Calculated properties

1. hydroxylated monoclinic ZrO₂(1̄11) surface (4.5 bridging OH/nm²), I atom (no bond to the surface; accepting 3 H bonds from O) of reacted SiH2I2 (split into SiH2 (on O and Zr), I (on Zr) and I (with no bond to the surface)), coverage 0.75 per nm²: r2SCAN ΔSCF on r2SCAN+rVV10 geometries (remark: not checked against measurements; other products may be lower) EB(I 3d5/2) − EB(I 3d5/2, I bonded to Si in SiH₂I₂ gas) -3.89 eV, I 3d5/2 binding-energy shift excluding final-state relaxation, relative to I bound to Si in gaseous SiH₂I₂ -2.69 eV, I 3d5/2 core-level shift minus its initial-state part, relative to I bonded to Si in gas-phase SiH₂I₂ -1.20 eV
2. 4H-SiC in P63mc, Pd on C's site, 4H polytype, hexagonal (h) C site, charge +2, no free-carrier scattering, 1e20 defects/cm³, averaged over directions: r2SCAN + T-matrix and Boltzmann transport (remark: this method missed its lab check on dopants that give free carriers) lattice thermal conductivity at 300 K with defect scattering from the mass difference only 165 W m-1 K-1
3. the reaction Mo(C6H6)2* → Mo(cyclo[CCHCHCHCHCH])(C6H6)* + H* on Mo(111): RPBE//rev-vdW-DF2 (remark: the reactant is unbound in this method, so this means little) activation barrier relative to the adsorbed reactant 0.63 eV
4. reaction Pt(MeCp)(CH3)* → Pt(MeCp)* + CH3* on Si-terminated PtSi(011) (axes b < a < c): r2SCAN+rVV10//rev-vdW-DF2 (remark: this method puts whole depositions too far uphill) reaction energy with each species adsorbed separately -1.41 eV
5. gaseous IrO2I⁻, anion of: iododioxoiridium: ωB97M-V//ωB97X-D3(BJ) ground state multiplicity M 2
6. gas-phase dissociative ionization e⁻ + AlH(iPr) → Al(iPr)⁺ + H + 2 e⁻: r2SCAN-D4//ωB97X-D3(BJ) (remark: not checked against measurements) 0 K thermochemical threshold energy 9.24 eV
7. the reaction NbF2* → NbF* + F* on Si-terminated NbSi2(10-12): harmonic transition-state theory on r2SCAN+rVV10//rev-vdW-DF2 (remark: the same calculation in rev-vdW-DF2 missed its lab check on barriers; the surface itself rearranges; the saddle has no imaginary mode on a rigid slab) 200 °C forward rate constant, log10(k/s⁻¹) 5.4, 300 °C forward rate constant, log10(k/s⁻¹) 6.7, 400 °C forward rate constant, log10(k/s⁻¹) 7.6
8. methylated amorphous SiO2 (a model of SiOCH), with 2.8 Si-CH3 and 1.4 OH per nm², bis(ethylcyclopentadienyl)ruthenium adsorbed on a full inhibitor layer of butyltrihydroxysilane (bound by Si(nBu)(OH)3 → SiC4H11O3* + H*; 2.8 per nm²), 1.45 nm² cell: rev-vdW-DF2//r2SCAN+rVV10 (remark: not checked against measurements; one patch of a glass that a learned potential made; the slab may have a lower form) energy of molecular adsorption, with negative values meaning bound -0.77 eV
9. WCl5 adsorbed on bare α-Al2O3(0001), coverage 0.73 per nm², intact: r2SCAN+rVV10 (remark: not checked against measurements; at best metastable, as a reacted form is lower in r2SCAN+rVV10; a bond of the surface opens) adsorption energy E_ads (negative = exothermic) -3.15 eV
10. copper in No. 225, step edge parallel to [001] between (110) terraces, unreconstructed, one layer high, from the vicinal (320) surface with terraces 6.3 Å wide, for the Cu atom with 7 neighbours within 3.03 Å: DFT-PBEsol outward relaxation perpendicular to the vicinal surface relative to the bulk-terminated position -0.08 Å, mean bond strain with respect to the bulk crystal -1.8 %, centroid of the occupied d-projected DOS with respect to EF -2.38 eV
11. wurtzite AlN with Sc on 41.7% of the cation sites, (0001) film at 0% biaxial strain, one quasi-random Al28Sc20N48 cell, single domain: r2SCAN+rVV10 (remark: not checked against measurements; functionals disagree widely) piezoelectric coefficient e33 2.88 C m⁻²
12. transformation of Ti(NH₂)₃(NHTi(NH₂)₃) into TiCl(NH₂)₃ and Ti(NH₂)₄ by reaction with HCl under aqueous conditions, undissociated molecules at 1 mol/L in pure water, no explicit solvent: DLPNO-CCSD(T)/CBS//B3LYP-D4 plus ωB97M-V/SMD solvation (remark: checked against only a few measurements) ΔG at 25 °C -59.7 kJ/mol
13. gas-phase reaction HfI4 + SiF(OH)(OSiH3)2 → Hf(OSiF(OSiH3)2)I3 + HI, second reactant: a molecular model of a silanol beside a fluoride; surface modeled: silica: ωB97M-V//ωB97X-D3(BJ) (remark: not checked against measurements; another of the model's groups binds in the highest saddle, which may lie too low) enthalpy barrier at 298 K with respect to the free reactants on the singlet potential energy surface -8.8 kJ/mol
14. neutral Ge atom interacting with a neutral Ag atom in vacuum, lowest electronic state found, head-on collision, by centre-of-mass energy: scalar-relativistic r2SCAN (remark: not checked against measurements) closest-approach distance at 1000 eV 0.631 Å, closest-approach distance at 3000 eV 0.4565 Å
15. amorphous InGaZnO_x (In/Ga/Zn molar ratio 2/2/1), O atom (bonded to 2 In and 1 Ga at 1.86 to 2.10 Å), defect-free, quenched sample 6: r2SCAN with semicore states (remark: such values missed their lab check; a learned potential made the glass) ¹⁷O quadrupolar coupling constant C_Q 4.87 MHz
16. Si(111) with a monolayer of F in on-top sites (one per top-layer Si), recoil ejection of F from the surface, kick along the outward normal to the F atom, which has 1 F-Si bond to the surface and is outermost, 1.15 nm² cell at 0 K, one trajectory after a recoil of 6.78 eV: r2SCAN molecular dynamics sphere-integrated magnetic moment on the F after 6.83 fs 0.00 μ_B, sphere-integrated magnetic moment on the F after 15.27 fs 0.00 μ_B, sphere-integrated magnetic moment on the F after 24.36 fs 0.37 μ_B, sphere-integrated magnetic moment on the F after 38.66 fs 0.55 μ_B, sphere-integrated magnetic moment on the F after 57.01 fs 0.59 μ_B